First-principles data

Calculations on Al1 Mo2 N4 Ti1 [P3m1, trigonal] with PET-OMAD-S (machine-learned potential) yield a lowest zone-centre optic mode frequency (negative when imaginary) of 77.41 cm⁻¹.
Calculations on C1 Ge5 Sn2 [Cmm2, orthorhombic] (ε_biax = -0.8% in the (100) plane) with GFN1-xTB (tight binding) yield a lowest zone-centre optic mode frequency (negative when imaginary) of 10.65 cm⁻¹.
With PET-OMat-S+D3(BJ) (machine-learned potential), we obtain for Ba5 Se4 Te1 [I4/m, tetragonal] (same cell size and shape as Sr5Se4Te) a lowest zone-centre optic mode frequency (negative when imaginary) of 43.99 cm⁻¹.
With PET-MAD-S 1.6 (machine-learned potential), we obtain for C1 Ge4 Si1 [P3m1, trigonal] (under uniaxial strain of +2.25% in the [1-100] direction, other dimensions fixed) a lowest zone-centre optic mode frequency (negative when imaginary) of 67.62 cm⁻¹.
Calculations on Ge2 Hf1 O8 Si1 [Cmm2, orthorhombic] with PET-MAD-S 1.6 (machine-learned potential) yield a lowest zone-centre optic mode frequency (negative when imaginary) of 104.9 cm⁻¹, a lattice thermal conductivity (κxx + κyy + κzz)/3 at 300 K of 14.00 W m-1 K-1 and a directionally averaged lattice thermal conductivity at 300 K without isotope scattering of 14.24 W m-1 K-1.
With PET-MAD-S 1.6 (machine-learned potential), we obtain for Al1 Ca3 Li2 [P4/mmm, tetragonal] a lowest zone-centre optic mode frequency (negative when imaginary) of 86.15 cm⁻¹.
With DFT-r2SCAN, we obtain for TiCu3Al2 [P4/mmm] a lowest zone-centre optic mode frequency (negative when imaginary) of 119.7 cm⁻¹.
With DFT-r2SCAN, we obtain for Al3 As1 P2 [P3m1, trigonal] (at p = 1 GPa) a lowest zone-centre optic mode frequency (negative when imaginary) of 83.03 cm⁻¹, a lattice thermal conductivity (κxx + κyy + κzz)/3 at 300 K of 60.90 W m-1 K-1, a lattice contribution to the thermal conductivity normal to the c axis at 300 K of 69.53 W m-1 K-1, a phonon thermal conductivity along the c-axis at 300 K of 43.65 W m-1 K-1 and a directionally averaged lattice thermal conductivity at 300 K without isotope scattering of 60.90 W m-1 K-1.
With DFT-HSE06, we obtain for In2GaN2As [P3m1] a lowest zone-centre optic mode frequency (negative when imaginary) of 60.47 cm⁻¹.
With MACE-MPA-0 (machine-learned potential), we obtain for Cl1 N2 Sr2 [C2/c, monoclinic] (ε_biax = -3% in the (001) plane) a lowest zone-centre optic mode frequency (negative when imaginary) of 83.13 cm⁻¹.
Calculations on Pt2 S3 Se3 Zr1 [Cm, monoclinic] with rVV10 yield a lowest zone-centre optic mode frequency (negative when imaginary) of 28.12 cm⁻¹.
Calculations on Cd1 Te3 Zn2 [Cmc21, orthorhombic] with Stillinger-Weber (force field) yield a lowest zone-centre optic mode frequency (negative when imaginary) of 56.87 cm⁻¹.
Calculations on Ba1 O4 Sr1 [Cmmm, orthorhombic] (ε_biax = +0.5% in the (100) plane) with DFT-PBEsol yield a lowest zone-centre optic mode frequency (negative when imaginary) of -120.7 cm⁻¹, a direction-averaged optical dielectric constant of 3.520 and a n_avg (long-wavelength limit, mean over directions) of 1.876.
With DFT-HSE06, we obtain for Se2 Sn1 [I-42d, tetragonal] (uniaxially strained by -1.5% along [110]) a lowest zone-centre optic mode frequency (negative when imaginary) of 41.43 cm⁻¹.
Calculations on Be1 Ge1 K2 Te4 [I-4, tetragonal] with DFT-r2SCAN yield a lowest zone-centre optic mode frequency (negative when imaginary) of 34.31 cm⁻¹, a direction-averaged optical dielectric constant of 6.705 and a n_avg (long-wavelength limit, mean over directions) of 2.589.
With DFT-PBEsol, we obtain for BeMg3Se4 [I-42m] a lowest zone-centre optic mode frequency (negative when imaginary) of 80.89 cm⁻¹, a direction-averaged optical dielectric constant of 5.160, a n_avg (long-wavelength limit, mean over directions) of 2.271 and a ne − no of -0.007.